cubic Al (aluminium) (Fm-3m, cubic), bound vacancy–hydrogen pair, vacancies in equilibrium, under 1 bar of H2, if no compound forms by r²SCAN+rVV10 on rescaled r²SCAN geometries (remark: not checked against measurements) -> common logarithm of the equilibrium H-to-host atom ratio in solid solution at 100 °C -18.3, common logarithm of the equilibrium H-to-host atom ratio in solid solution at 400 °C -11.3, common logarithm of the equilibrium H-to-host atom ratio in solid solution at 800 °C -8.0